{"formula": "Ga4Al4Se7S", "sg": "P3m1", "xc": "HSE06+D3", "cell parameter a [Å]": 3.725, "lattice parameter c [Å]": 33.00, "crystal density [g/cm³]": 4.069, "average nearest-neighbour interatomic distance [Å]": 2.433, "shortest Se–X distance (X in the first shell) [Å]": 2.433, "longest Se–X distance (X = first-shell neighbor) [Å]": 2.452}
{"formula": "HgBe₄S₃Se₂", "sg": "Imm2, #44", "xc": "SCAN", "remark": "doubtful: it includes the strain energy of another functional's geometry", "formation energy from the elements [eV atom⁻¹]": -0.9}
{"formula": "Sb₂Te₃", "case": "two-dimensional structure", "xc": "PBEsol", "VBM depth below vacuum [eV]": 4.8}
{"formula": "ScNi₃B₂", "sg": "P6/mmm, #191", "xc": "vdW-DF2", "cell volume per atom [A^3/atom]": 11}
{"formula": "La₂Au₃Sn₆", "sg": "I4mm, #107", "xc": "r2SCAN", "density of electronic states g(E) within roughly 0.4 eV on either side of the Fermi level [states/eV per atom]": 0.372}
{"formula": "alpha-KrF₂", "case": "under 1 GPa pressure", "xc": "HSE06+D3", "lowest zone-centre optic mode frequency (negative when imaginary) [cm^-1]": 138.7}
{"formula": "anatase TiO₂", "case": "ε_[100] = -1.5%, uniaxial", "xc": "r2SCAN", "remark": "doubtful: two programs disagree under PBEsol", "reflectivity R(λ = 589 nm) [%]": 20.13, "k (193 nm)": 1.046}
{"formula": "Sr₆SnSiNF", "sg": "F4̄3m, #216", "xc": "PBEsol", "longitudinal acoustic velocity (polycrystalline average) [km/s]": 4.463, "transverse elastic wave velocity in the polycrystal [km/s]": 2.779, "Debye temperature ΘD from the average sound velocity [K]": 305.2}
{"formula": "C₂Cl₆Zn", "sg": "P2₁/c, #14", "case": "under 2 GPa pressure", "xc": "r2SCAN+rVV10", "average electron effective mass [mₑ]": 1.42}
{"formula": "Nb2V3Mo", "sg": "R-3m", "case": "-1% biaxial strain in the (0001) plane", "xc": "PBEsol", "strain-induced change in total energy [meV per atom]": 2.634, "mean biaxial stress (tension positive) [GPa]": -2.832}
{"formula": "TaMnNi₂", "sg": "I4/mmm, #139", "case": "using the TaMnPt₂ cell parameters", "xc": "PBEsol", "average nearest-neighbour interatomic distance [Å]": 2.730, "average Ni-site bond length (12 nearest neighbors) [Å]": 2.750}
{"formula": "FePO", "sg": "P2₁/c, #14", "xc": "HSE06", "largest local spin magnetic moment μ_spin [Bohr magnetons]": 1.169}